First-principles data

According to DFT (r2SCAN), Ga substituting for Si (site 4 of 4) in SnSi4C5 [P3m1] (1 in 16) has a ΔE_sub of 1.7 eV.